r2SCAN+rVV10 gives Si(nPr)(OMe)3 adsorbed on bare Ru(0001) (intact molecule, surface coverage 0.63 nm^-2) a shortest adsorbate–surface O–Ru distance of 2.24 angstrom, a largest Δr(Si–O) upon adsorption of 0.033 angstrom, a largest Δr(C–O) upon adsorption of 0.026 angstrom and a largest Δr(Si–C) upon adsorption of -0.012 angstrom. a collision-limit estimate on ωB97M-V//PBE0-D3(BJ) predicts that the gas-phase reaction SiF3(dmp) → SiF3 + dmp (dmp: 3-dimethylaminopropyl) (remark: not checked against measurements) has an upper-bound log10 k(p→∞) at 200 °C, with k in s⁻¹ of -27.4, an upper-bound log10 k(p→∞) at 300 °C, with k in s⁻¹ of -18.9 and an upper-bound log10 k(p→∞) at 400 °C, with k in s⁻¹ of -13.0. r2SCAN+rVV10 predicts that wurtzite-type ZnO with calcium substituted on 41.7% of the cation sites (no applied stress, one SQS realization with cell contents Zn₂₈Ca₂₀O₄₈, uniformly poled (one domain)) (remark: not checked against measurements) has an e33 piezoelectric coefficient of 2.35 C m⁻², an e31 piezoelectric coefficient of -0.64 C m⁻², an e15 piezoelectric coefficient of -0.32 C m⁻² and a thin-film piezoelectric stress constant e31,f (clamped) of -2.97 C m⁻². r2SCAN gives Heusler LiAg₂In (remark: not checked against measurements) a Sharvin conductance per unit area through the (001) plane of 0.800 ×10¹⁵ S/m², a Sharvin conductance per unit area through the (110) plane of 0.771 ×10¹⁵ S/m², a Sharvin conductance per unit area through the (111) plane of 0.796 ×10¹⁵ S/m² and a ⟨G/A⟩ in the ballistic limit, averaged over all plane normals of 0.787 ×10¹⁵ S/m². B2GP-PLYP-D3(BJ)//ωB97X-D3(BJ) predicts that the gas-phase dissociation Ti(C5Me5)(OMe)3 → Ti(OMe)3 + C5Me5 (remark: not checked against measurements) has a bond dissociation energy at 0 K of 3.28 eV. ωB97M-V//ωB97X-D3(BJ) predicts that the gas-phase dissociative ionization e⁻ + RuMeCl3 → RuMeCl2⁺ + Cl + 2 e⁻ (remark: not checked against measurements; a ground state's spin is unsure) has a 0 K thermochemical limit for the reaction of 11.72 eV. rev-vdW-DF2 gives Al(CH3)3 adsorbed on Al-terminated θ-CuAl2(001) precovered with 5.5 Cl per nm² (1.46 nm² cell) (remark: the surface itself rearranges; the layer rearranges into a higher form than its reference, and a lower one may exist) a shortest C-Al distance (adsorbate C, surface Al) of 2.07 angstrom and a longest Al-C bond length in the adsorbate of 2.27 angstrom. r2SCAN+rVV10 gives a C atom (in C7H9Ru; bonded to 3 H and C) of the adsorbed product of the step O-H* + Ru(EtCp)(dmpd) → O-Ru(EtCp)* + Hdmpd (dmpd = 2,4-dimethylpentadienyl) on (101) surface of α-cristobalite SiO₂ with a single-silanol density of 4.9 nm⁻² (adsorbed at an areal density of 0.61/nm²) (remark: the product may have lower forms) a carbon–hydrogen bond length of 1.09 angstrom, a r(C-C) of 1.53 angstrom and a vertical offset Δz from the highest non-H atom of the pre-adsorption surface of 1.9 angstrom. HSE06 gives a missing Ga atom complexed with a N-for-O substitution in beta-Ga₂O₃ (most stable geometry for each charge state) (remark: the supercell may bias an open shell's anisotropy; its two charges lie on unlike sites or axes; not checked against measurements) a (+4/+3) charge transition level above the VBM at -1.5% hydrostatic volume change of 1.681 eV, a (+4/+3) charge transition level above the VBM at +1.5% hydrostatic volume change of 1.846 eV, an ε(+4/+3) − E_VBM at -2% biaxial (001) strain of 1.564 eV, an ε(+4/+3) − E_VBM at +2% biaxial (001) strain of 1.885 eV, a defect level E(+4/+3) − Ev, uniaxially stressed along [100] to -1% strain of 1.751 eV and a defect level E(+4/+3) − Ev, uniaxially stressed along [100] to +1% strain of 1.775 eV. r2SCAN+rVV10 gives a top Al atom (originally bonded to 5 F) carrying 1 CO on α-AlF₃, (11-20) surface (1.39 nm² surface cell) a Bader charge on Al of 2.64 e, a total Bader charge of the ligands of 0.02 e, an Al atom outward displacement of 0.07 angstrom, a minimum bond length of the Al atom to the surface of 1.81 angstrom and a remaining surface coordination of the Al atom, ligands excluded of 4. r2SCAN ΔSCF on r2SCAN+rVV10 geometries predicts that a C atom (in C2H6NSi; bonded to 3 H and N; one of 2 alike) of reacted SiH3(NMe2) (split into C2H6NSi (on Ir) and 3 × H (on Ir)) on uncovered (111) face of iridium (adsorbed at an areal density of 0.98/nm²) (remark: not checked against measurements; other products may be lower) has an initial-state part of the C 1s shift (relative to C bonded to 3 H and N in gaseous SiH3(NMe2), after adding the adsorbate-free surface's work function) of 1.55 eV. B2GP-PLYP-D3(BJ)//ωB97X-D3(BJ) gives the gas-phase dissociation GaMe2(OAc) → GaMe(OAc) + CH3 (remark: not checked against measurements) a bond dissociation energy at 0 K of 3.30 eV. LDA gives a 5-layer stack of BN in Ab Ca Ab Ca Ab stacking (sites lettered from the bottom, anions in capitals) (remark: not checked against measurements) a lattice constant set equal to that of the freestanding monolayer of 2.489 angstrom, a potential step (top vacuum minus bottom vacuum) of 0.0 mV and a vertical 2D polarization (up is positive) of 0.000 pC/m. ωB97X-D3(BJ) predicts that the gas-phase insertion Si(CH3)3(N(CH3)2) + SiH2 → CH3N(CH3)Si(CH3)2SiH2CH3 has a length of the reacting Si–C bond in the first reactant of 1.87 angstrom, a MBO of the reacting Si–C bond in reactant 1 of 1.13 and a net charge on the Si atom in reactant 1 by Hirshfeld partitioning of 0.41 e. HSE06 predicts that wurtzite GaN co-doped with Be (12.5% of cation sites) and Sn (12.5% of cation sites) (cell and ions relaxed to zero stress, single Ga₃₆Be₆Sn₆N₄₈ SQS cell) (remark: not checked against measurements) has a stiffened longitudinal acoustic velocity along c of 7.82 km s⁻¹. PBEsol + transition-state theory with r2SCAN vibrations predicts that a missing Si atom in RuSi (space group Pm-3m, #221) (remark: the same calculation in r2SCAN missed its lab check on diffusion in compounds) has a log10 Dd (Dd in cm²/s, diffusivity of the defect itself, T = 300 °C) of -18.9.